DFT results

compound  symmetry  system  functional  total spin moment per cell [μB]  max. atomic spin moment m<sub>s</sub> [μB]
tetragonal AlPS<sub>4</sub>  P-42c  aluminum-site tin (SnAl), 1 in 4  PBEsol+D3(BJ)  0.976  0.153
NASICON-type CaO<sub>24</sub>P<sub>6</sub>Ti<sub>4</sub>  -  neutral native titanium interstitial (Ti<sub>i</sub>), 35-atom cell  PBE  4  1.318
orthorhombic CCsN  Amm2  neutral nitrogen vacancy (VN), 36-atom cell  r2SCAN  3  2.439
Ba3Mn2O8  R-3m  Fe substituting for Mn, 1 in 4  PBEsol  9.001  2.159